First-principles data

Crystal  Symmetry  System  Functional  Remark  Surface energy [J/m²]
PbCd₂SeTe₂(010)  Cm  6.8 Å thick layer  PET-OMat-S+D3(BJ) (machine-learned potential)  -  0.33
Sc5HfN4  C2/m  (100) surface, 20.2 Å film  DFT (PBEsol)  -  1.24
Co₂PdSi₂(100)  P4/mbm  9.9 Å thick layer  HSE06 hybrid DFT  doubtful: it includes the strain energy of another functional's geometry  2.35
TaRhSi(001)  Pnma  10.9 Å thick layer  DFT (PBEsol)  -  3.16
La₂NiAl₄Ge₂(101)  I4/mmm  8.3 Å thick layer  HSE06 hybrid DFT  doubtful: it includes the strain energy of another functional's geometry  1.17
Zr2PdAl3  P63/mmc  (10-10) surface, 9.2 Å film  PET-OMat-S (machine-learned potential)  -  1.52
Sc2Cu2Sn  P4/mbm  (101) surface, 6.2 Å film  HSE12s  doubtful: it includes the strain energy of another functional's geometry  1.41
Ca₃Ag₂F₈(100)  P2/m  6.7 Å thick layer  DFT (PBEsol)  -  0.32
Nb₄Ni(010)  Fmmm  8.6 Å thick layer  SOGGA  doubtful: it includes the strain energy of another functional's geometry  2.51
ZrNbRuC  P-6m2  (11-20) surface, 6.2 Å film  MACE-MPA-0 (machine-learned potential)  -  1.97
TiPd₇Cu₄(101̄0)  P3̄m1  7.4 Å thick layer  DFT-LDA  doubtful: it includes the strain energy of another functional's geometry  2.00
ScHfP₂(101̄0)  R3̄m  6.4 Å thick layer  MS0  doubtful: it includes the strain energy of another functional's geometry  2.07
double perovskite Ba₂CaTeO₆(110)  -  8.9 Å thick layer  HSE06 hybrid DFT  -  1.16
CoNi₃(100)  Imm2  3.7 Å thick layer  MEAM (force field)  -  1.95
SrTl₃(111)  Pm3̄m  16.9 Å thick layer  vdW-DF3-opt1  doubtful: it includes the strain energy of another functional's geometry  0.55
YSc2Ni3  P4/mmm  (110) surface, 6.8 Å film  optPBE-vdW  doubtful: it includes the strain energy of another functional's geometry  1.32
Zr₂AlC(112̄0)  R3̄m  8.2 Å thick layer  HSE06 hybrid DFT  doubtful: it includes the strain energy of another functional's geometry  2.32
Sc₃Ru₂NiSn₃(101̄0)  P6̄2m  19.2 Å thick layer  HSE06 hybrid DFT  doubtful: it includes the strain energy of another functional's geometry  1.66
Ru (ruthenium metal)  Fm3̄m  (110) facet, 4.0 Å thick layer  r2SCAN meta-GGA  -  2.96
CoSb2-type rhodium diphosphide(100)  -  5.3 Å thick layer  r2SCAN meta-GGA  -  1.24
AuGaS₂(112̄0)  R3̄m  3.6 Å thick layer  optPBE-vdW  doubtful: it includes the strain energy of another functional's geometry  0.18
RhPd₅(100)  Cmmm  7.7 Å thick layer  HISS  doubtful: it includes the strain energy of another functional's geometry  1.64
IrPdSi₂(010)  Pmc2₁  18.2 Å thick layer  PET-MAD-S 1.6 (machine-learned potential)  -  2.13
UAu₂(101̄0)  P6/mmm  8.3 Å thick layer  PET-OMat-S (machine-learned potential)  not the ground state  1.29